{"compound": "rhombohedral LaGaO₃", "system": "Eu_La, 1-in-8 replacement", "method": "PBEsol", "cell spin magnetic moment [μB]": 6, "maximum atom-resolved spin moment [μB]": 6.116}